Calculated properties

| formula | space group | case | theory | result |
|---|---|---|---|---|
| InSeBr | C2/m | - | r²SCAN+rVV10 | layer height h from lowest to highest nucleus 3.57 Å; stacking period per layer in the parent crystal 6.23 Å; d_min (interlayer, atom to atom) 3.79 Å |
| SrZnCr(PO4)2 | P-1, No. 2 | (-111) facet, top layer Zn (out of ZnO), then O (out of ZnO) and O | r²SCAN+U | outward displacement of the outermost Zn atoms relative to the slab centre -0.51 Å |
| Ca5Si2N6 | C2/m | C on N's site, site 4i at 0.36 0 0.07 | r²SCAN with HSE06 band edges | emission FWHM at 300 K for electron capture in charge state 0 0.58 eV |
| Y2SiO4S | Pbcm, No. 57 | (010) facet, top layer Y, then 2 O, from the bulk band edges | HSE06 | electron affinity (EA) 1.2 eV |